Simulation summary

Formula & Space group & Method & Total magnetic moment per atom [Bohr magnetons per atom] \\
\hline
orthorhombic TlAg$_{2}$PdF$_{8}$ & Cmmm & DFT-r2SCAN & 0.00 \\